Simulation summary

At the DFT-PBEsol level, Hf3N4Ta in P4/mmm shows a ΔH_f of -1.67 eV atom⁻¹.
At the DFT-HSE06 level, B3RbS5 in P1 shows a calculated band gap E_g of 3.54 eV.
According to DFT-r2SCAN, Pd3Ag in I4/mmm (remark: doubtful) has a c-axis Drude plasma frequency of 3.902 eV.
According to DFT-HSE06, N3NbTaV in Cm has an electronic DOS in a window of about ±0.2 eV centered on the Fermi energy of 0.039 states/eV per atom.
According to DFT-r2SCAN, ordered Cd0.5Zn0.5S0.5Se0.5 in P-4m2 has a total (electronic + ionic) dielectric constant of 9.5.
At the DFT-HSE06 level, Hg2S2Se2Ti in Fmm2 (remark: doubtful) shows an average electron effective mass of 0.41 m₀.
According to DFT-HSE06, Cu6InSn in P-6m2 (on the lattice of Ni6InSn) has a calculated band gap E_g of 0.00 eV.
According to HISS, AlMoNbTi3 in I4/mmm has a mean atomic volume of 16.4 Å³ per atom.